Computed values

Formula & Case & Theory & Remark & Result \\
\hline
a-Si$_3$N$_4$ slab terminated by NH$_2$ (4.3 nm⁻²) and NH (4.3 nm⁻²) & reaction N-H* + SiH3(NiPr2) → N-SiH2(NiPr2)* + H2 (SiH3(NiPr2) = (diisopropylamino)silane), 1.16 nm² supercell, gas pressure 10 Pa & transition-state theory on optB88-vdW//r²SCAN+rVV10 & r2SCAN+rVV10 missed its lab check on sticking probabilities; a lower path may exist; its edge-sharing tetrahedra may be unusually reactive; one patch of a glass that a learned potential made; the slab has a lower form; with estimated vibrations & decadic logarithm of the rate coefficient in s⁻¹ for reaction out of the adsorbed state at 250 °C -1.7 \\
a-Al$_2$O$_3$ slab with 7.2 surface OH per nm² & reaction MoCl5 → MoCl4* + Cl* at a full inhibitor layer of hexafluoroacetylacetone (enol) (bound by Hhfac + OH* → C5HO2F6* + H2O; 2.7 per nm²), less one molecule per cell,, 1.11 nm² supercell, gas pressure 10 Pa & transition-state theory on rev-vdW-DF2//r²SCAN+rVV10 & not checked against measurements; one patch of a glass that a learned potential made; the slab has a lower form; with estimated vibrations & decadic logarithm of the rate coefficient in s⁻¹ for reaction out of the adsorbed state at 400 °C 7.1 \\
a-SiO$_2$ slab with 4.1 surface OH per nm² & reaction O-[C4H12NSi]* + Ru(EtCp)(dmpd) → O-Ru(EtCp)* + [C4H12NSi]dmpd (Ru(EtCp)(dmpd) = (2,4-dimethylpentadienyl)(ethylcyclopentadienyl)ruthenium) at a full inhibitor layer of bis(dimethylamino)dimethylsilane (bound by SiMe2(NMe2)2 + H* → SiC4H12N* + C2H7N; 2.1 per nm²), 1.45 nm² supercell, gas pressure 10 Pa & transition-state theory on ωB97M-V//r²SCAN+rVV10 & not checked against measurements; from a constrained structure, not a true saddle; one patch of a glass that a learned potential made; the slab has a lower form; with estimated vibrations & decadic logarithm of the rate coefficient in s⁻¹ for reaction out of the adsorbed state at 250 °C -24.0 \\
bare Ru(0001) & reaction HfCp(OMe)3 → Hf(C5H5)(OMe)2* + OMe* (HfCp(OMe)3 = (cyclopentadienyl)trimethoxohafnium) at a full inhibitor layer of (dimethylamino)trimethylsilane (bound by SiMe3(NMe2) → SiC5H14N* + ½ H2; 1.9 per nm²), 1.57 nm² cell, gas at 10 Pa & transition-state theory on optB88-vdW//r²SCAN+rVV10 & not checked against measurements; from a constrained structure, not a true saddle; the inhibitors move aside, over an unknown barrier; with estimated vibrations & decadic logarithm of the rate coefficient in s⁻¹ for reaction out of the adsorbed state at 250 °C 4.6 \\